2H-WS2 (P63/mmc) with Cl on 2.08% of the S sites (7.7×10²⁰ cm⁻³), bulk layered crystal, periodic array of neutral dopants, at the undoped r2SCAN+rVV10 lattice, site symmetry 3m, no spin-orbit coupling
functional: r²SCAN on r²SCAN+rVV10 geometries
remark: not checked against measurements; another form is close in energy, and other methods may prefer it
change in energy on doping of the fourth-lowest level of the split conduction band edge: 0.008 eV
spectral weight of the fourth-lowest split conduction-band-edge level: 22 %

4H-SiC (P63mc) with S on 2.78% of the Si sites (1.3×10²¹ cm⁻³), periodic array of neutral dopants, site beside 4 C (hexagonal), at the undoped r2SCAN lattice, site symmetry m, no spin-orbit coupling
functional: LAK on r²SCAN geometries
remark: not checked against measurements; another form is close in energy, and other methods may prefer it
change in energy on doping of the fourth-lowest level of the split conduction band edge: 0.499 eV
spectral weight of the fourth-lowest split conduction-band-edge level: 21 %